Simulation summary

## ordered ZrSe₁.₅Te₀.₅ (space group C2/m), freestanding sheet, thickness of 2 layers
HSE06+D3 results
theoretical energy gap: 0.5 eV

## ZrNb₂N₃ (space group P6̄m2), O atom occupying a N lattice site (O(N)) (site 1 of 3), 1 out of 24
HSE06 results
ΔE_sub: -1.2 eV

## ScAg₂Zn (space group P4mm)
r2SCAN results
lattice parameter a: 3.324 angstrom
c-axis length: 6.425 angstrom

## (101̄0) Mg₆PtGa₂ surface (space group P6̄2m), 20.1 Å thick
PBEsol results
specific surface energy: 0.9 J m⁻²